Task: estimate the HSE06 result for P on O's site in β-Ga2O3 (C2/m) (on the O site with 3 Ga neighbours at a mean 1.91 Å, net spin 0 μB at charge +3 and 1 μB at charge +2, in a metastable form at charge +3) (remark: it has rearranged away from the named sites; one charge is never the lowest (negative U); from an extrapolated curve; such values missed their lab check).
Answer: E(q = +2, R<sub>eq</sub> of q = +3) − E(q = +2, R<sub>eq</sub> of q = +2) 1.94 eV and Huang–Rhys factor for lattice relaxation after the charge-state change +3 → +2, evaluated in charge state +2 51